## KCu3Se2 (potassium copper selenide) (P-3m1)
r²SCAN results
volume per atom: 25 Å3/atom

## intermetallic Pd2Sn (Pnma)
a learned potential, quasi-harmonic to first order, on a structure that the potential relaxed and DFT didn't results
orientationally averaged coefficient of linear thermal expansion α at room temperature from a machine-learned interatomic potential: 12.5 ppm/K
average linear CTE (300–1000 K, MLIP): 12.8 ppm/K
Grüneisen γ (300 K, ML potential): 2.40
α_V K_T (300 K, ML potential): 5.87 MPa/K
axial thermal expansivity along a at room temperature using a machine-learned force field: 13.8 ppm/K
linear thermal expansion coefficient along the b axis at room temperature from a machine-learned potential: 11.8 ppm/K

## Nb2S4IBr3 (Cm)
HSE results
calculated bandgap energy: 1.6 eV

## rubidium tetrafluoroborate (RbBF4) (I41/amd)
r2SCAN, of the electrons alone, at long wavelengths results
birefringence: 0.002
refractive index (RI): 1.373
lab value: RbBF4 (Pnma): refractive index 1.333 (at 589 nm)

## intermetallic CoGa10 (P4/mmm)
r²SCAN results
volumetric mass density: 6.79 g/cm3
decomposition energy (negative if stable): 145 meV/atom
crystal binding energy relative to isolated atoms: 2.93 eV/atom
density of states at the Fermi level: 0.38 per eV per atom

## 2H-GeSi
HSE results
calculated direct gap E_g^dir: 1.06 eV
volumetric mass density: 3.91 g/cm3
decomposition energy (negative if stable): 32 meV/atom

## strontium orthoborate (Sr3(BO3)2) (R-3c)
r2SCAN+rVV10 results
largest principal effective mass of holes: 12.01 mₑ
separation ΔE between the top valence band and the next lower band at the hole band edge: 0.13 eV
smallest vertical gap to the next band up among states near the conduction band edge: 1.00 eV
minimum splitting between the top two valence bands near the VBM: 0.00 eV
energy separation between the CBM and the opposite-spin conduction band edge: 0.00 eV
magnitude of the exchange splitting of the valence band edge: 0.00 eV

## K2GeCl4F2 (C2/m)
r2SCAN, an upper bound results
ferroelectric double-well depth: 0.0 meV/atom
polarisation switching energy barrier E_b: 0.0 meV/atom